DFT results

With r2SCAN molecular dynamics, we obtain for one impact of a neutral 25 eV Kr atom on Si(100)-(2×1), with one H on each dimer atom (incident along the normal, aimed at a point 0.1 Å from the highest Si atom, on a line that passes 0.58 Å from H 1.4 Å above the top and 0.10 Å from Si at the top, slab at 0 K) (remark: not checked against measurements; one trajectory, not a mean) a final kinetic energy of the scattered Kr atom of 2.87 eV, a reflected Kr energy as a percentage of its incident energy of 11.5 %, a polar exit angle θ_f of scattered Kr, measured from the normal of 15 ° and a change in flight direction of the Kr projectile on reflection of 165 °.
Calculations on the reaction F* + SiMe3* → SiMe3F (ligand's removal by a reducing agent's fragment; following SiMe3F → SiMe3* + F*; the grafted Si is bonded to three Co of the surface) on uncovered Co(0001) surface (0.84 nm² cell) with rev-vdW-DF2//r2SCAN+rVV10 (remark: not checked against measurements; a lower path may exist) yield an activation barrier of 0.93 eV.